First-principles data

Formula  Symmetry  Case  Method  Remark  ¹⁷O A-tensor eigenvalue of smallest magnitude [MHz]  ¹⁷O principal hyperfine coupling constant (middle by magnitude) [MHz]  Principal component of A(¹⁷O) with the largest absolute value [MHz]  Core-polarisation term of the isotropic ¹⁷O HFCC [MHz]
α-quartz SiO2  P3_221  nearest-neighbor C_O–Ga_Si pair, charge 0, spin 1/2, about C1 symmetry, nucleus: O with 1 C at 1.38 Å and 1 Si at 1.64 Å, 1.38 Å from the atom with the most spin  HSE06 hybrid DFT  -  4.68  5.97  -60.6  17.1
monoclinic Ga1 In1 O4 Zn1  P2/m  P_O, Ga and Zn ordered in rows, charge +2, spin 1/2, on the O site with 2 Ga and 2 Zn at a mean 2.03 Å, about C1 symmetry, nucleus: O with 1 Ga at 1.96 Å and 3 In at 2.18 to 2.33 Å, 2.77 Å from the atom with the most spin  HSE06 hybrid DFT  this charge is never the stable one  -3.27  -3.56  -22.2  5.00
α-Al2O3  -  nearest-neighbor Mg_Al–H_i pair, charge +2, spin 1, about C1 symmetry, nucleus: O with 3 Al at 1.90 to 1.99 Å, with the most spin  HSE06 hybrid DFT  -  31.7  34.9  -149  52.2
monoclinic HfO2  P21/c  Fe on Hf's site, charge 0, spin 2, about C1 symmetry, nucleus: O with 1 Fe at 2.06 Å and 3 Hf at 2.17 to 2.42 Å, 2.06 Å from the atom with the most spin  HSE06 hybrid DFT  the ground state is unsure  -2.02  -5.75  -7.18  -0.14
anatase TiO2  I41/amd  vacancy of O next to a vacancy of Ti, charge -1, spin 1/2, about Cs symmetry, nucleus: O with 3 Ti at 1.94 to 1.98 Å, 2.65 Å from the atom with the most spin, mean of 2 alike  HSE06 hybrid DFT  this charge is never the stable one  -3.69  -3.94  -24.5  5.73
HfZrO4  Pc  interstitial O, polar orthorhombic phase, Hf and Zr in alternate (001) planes, charge -1, spin 1/2, about C1 symmetry, nucleus: O with 2 Hf at 2.02 to 2.10 Å and 1 Zr at 2.24 Å, 3.92 Å from the atom with the most spin  HSE06 hybrid DFT  this charge is never the stable one  0.89  1.02  -8.33  2.34
wurtzite ZnO  -  nearest-neighbor N_O–Vac_O pair, charge +2, spin 1/2, about Cs symmetry, nucleus: O with 4 Zn at 1.94 to 1.97 Å, 3.29 Å from the atom with the most spin, mean of 2 alike  HSE06 hybrid DFT  -  1.66  1.91  -4.63  1.50
monoclinic ZrO2  P2_1/c  C_i, charge +1, spin 1/2, about C1 symmetry, nucleus: O with 4 Zr at 2.10 to 2.26 Å, 2.57 Å from the atom with the most spin  HSE06 hybrid DFT  this charge is never the stable one  -13.1  -13.2  -21.4  1.86